DFT results

Within rVV10, neutral antisite S on the Se sublattice ($\mathrm{S_{Se}}$) (site 4 of 5) in trigonal Pt$_5$S$_4$Se$_5$Te in P3m1 (simulation box of 45 atoms) is found to have a D(E) averaged from about 0.4 eV below to about 0.4 eV above E$_F$ of 0.321 states/eV per atom.
Within r2SCAN, a (100) film of Mg2LaSnGe (about 9 Å thick, with Al for the outermost Mg) is found to have a work function Φ of 3.3 eV.
A neutral Ca vacancy in CaB2NbO6 in R-3 (40-atom cell) was studied in r2SCAN, where its D(E) averaged from about 0.4 eV below to about 0.4 eV above E$_F$ equals 0.471 states/eV per atom.
Within r2SCAN, monoclinic Fe$_2$Ga in P2$_1$/m is found to have a mean atomic volume of 12 Å3/atom.
Neutral interstitial B ($\mathrm{B_{i}}$) in hexagonal Pd$_7$B$_3$ in P6$_3$mc (simulation box of 40 atoms) was studied in r2SCAN, where its D(E) averaged from about 0.4 eV below to about 0.4 eV above E$_F$ equals 0.319 states/eV per atom.
Within r2SCAN, trigonal Al$_4$P$_2$AsSb (11-20) in P3m1 (6.0 Å thin film) is found to have a calculated band gap E$_g$ of 1.0 eV.
In5CP4 in I4/m was studied in PBEsol, where its reflectance at 589 nm equals 48.23 %, its index of refraction n for 589 nm light equals 4.780, its imaginary refractive index (589 nm) equals 1.877, its index of refraction n for 193 nm light equals 1.408 and its imaginary refractive index (193 nm) equals 2.213.
Within r²SCAN+SOC, a Ca atom occupying a Zr lattice site ($\mathrm{Ca_{Zr}}$) in cubic zirconium mononitride (1/27 substitution) (remark: doubtful) is found to have an energy of substitution of 0.8 eV.
Within EAM (force field), monoclinic Ni$_2$CuAl$_4$ in Cm (remark: doubtful: it relaxed to a cell whose proportions differ from the given one's by over 8%) is found to have a mean atomic volume of 14 Å3/atom.
orthorhombic Ta$_3$Pd (100) in Cmmm (8.6 Å thin film) was studied in HSE06 (remark: doubtful: it includes the strain energy of another functional's geometry), where its specific surface energy equals 2.7 J/m^2.
A sheet of Nb4GeSe8 in C2/m (2 layers) was studied in HSE06, where its calculated band gap E$_g$ equals 0.0 eV.
orthorhombic Hf$_2$ZrCrN$_4$ in Pmmm was studied in PBEsol, where its heat of formation equals -1.5 eV/atom.
Within PBEsol, monoclinic Nb$_2$MoAl$_9$ in C2/m is found to have a spin polarization near the Fermi level of 10.04 %.
Within LDA, a sheet of Li2OsCl6 in R-3 (2 layers) is found to have a magnetic moment of 0.2 Bohr magnetons per atom.
Within r²SCAN+rVV10, neutral antisite Cr on the vanadium sublattice ($\mathrm{Cr_{V}}$) in cubic VCrMnGe in F-43m (simulation box of 32 atoms) (remark: doubtful: the run may have ended in a false, metastable or unconverged electronic or spin state) is found to have a D(E) averaged from about 0.4 eV below to about 0.4 eV above E$_F$ of 0.556 states/eV per atom, a spin polarization near the Fermi level of -67.15 %, a net spin magnetisation per cell of 19 μ_B and a largest atomic spin magnetic moment of 1.872 μ_B.
Within HSE06, a slab model of the (110) surface of Hf$_2$NbGa (around 7 angstroms thick, outermost gallium swapped out for aluminum) is found to have a work function Φ of 4.5 eV.
Within DD-RSH-CAM, neutral antisite Cd on the Zn sublattice ($\mathrm{Cd_{Zn}}$) in orthorhombic Zn$_2$CdTe$_3$ in Cmc2$_1$ (simulation box of 36 atoms) is found to have a calculated largest spacing between adjacent energy levels near the Fermi level of 2.313 eV and a calculated electronic gap between occupied and empty levels of 2.313 eV.
Within PBEsol, tetragonal ordered PbSe$_{0.5}$Te$_{0.5}$ (100) in I4$_1$/amd (15.7 Å thin film) is found to have a conduction band minimum below the vacuum level of 4.0 eV.
Within HSE06@PBE, monoclinic Ga$_6$PAs$_5$ (010) in Cm (17.9 Å thin film) is found to have a conduction band minimum below the vacuum level of 3.8 eV.
A Nb atom occupying a Sn lattice site ($\mathrm{Nb_{Sn}}$) (site 2 of 3) in trigonal Sn$_3$GeS$_3$Se$_5$ in P3m1 (1/12 substitution) was studied in rVV10, where its calculated electronic gap between occupied and empty levels equals 0.000 eV.
A Re atom occupying a Ti lattice site ($\mathrm{Re_{Ti}}$) in cubic Ti$_3$Pt in Pm-3n (1/24 substitution) was studied in MACE-MPA-0 (machine-learned potential), where its energy of substitution equals 0.0 eV.
A P atom occupying a S lattice site ($\mathrm{P_{S}}$) (next to 1 Mo and 2 Ti) in monoclinic TiMo$_2$S$_3$Se$_3$ in Cm (1/9 substitution) was studied in r²SCAN+D3(BJ), where its lattice parameter a equals 12.37 Å, its b equals 3.321 Å, its lattice parameter c equals 10.05 Å, its average distance from the dopant site to its 3 nearest neighbors equals 2.371 Å and its relative change in volume per atom equals 1.196 %.
As substituting for O (site 3 of 3) in La3SnO3 in P-1 (1 in 12) was studied in BEEF-vdW (remark: doubtful: it includes the strain energy of another functional's geometry), where its energy of substitution equals 4.6 eV.
rhombohedral Sr$_3$Ta$_2$O$_8$ in R-3m was studied in LDA, where its mean atomic volume equals 15 Å3/atom.